formula & case & method & Wiberg bond order from Nb to the ligand's phenolic O & niobium–oxo Wiberg bond order (WBO) & smallest Wiberg bond order among the Nb–OH bonds & largest Nb–O(hydroxo) Wiberg bond index & Nb–OH₂ bond order (Wiberg) \\
\hline
aqueous [NbO(C6H4O2)(OH)2(H2O)]⁻ ion & distorted octahedral, singlet, ligand bound by 2 phenolic O; ligand, in any protonation state: catecholate & ωB97M-V/SMD//B3LYP-D4 with no outer waters & 0.56 & 1.73 & 0.78 & 0.79 & 0.14 \\